Simulation summary

Formula; Space group; Functional; Remark; Density of states within about 0.2 eV of the Fermi level [states/eV per atom]
trigonal ordered ZrSe0.5Te1.5; P3m1; optB88-vdW; doubtful; 0.238
trigonal ordered TaSi1.5Ge0.5C2; P3m1; LAK; -; 0.408